Computed values

According to r2SCAN, orthorhombic Co<sub>6</sub>Ga<sub>6</sub>Zr in No. 71 has a mismatch between the filled Co d states and palladium's of 0.28 eV.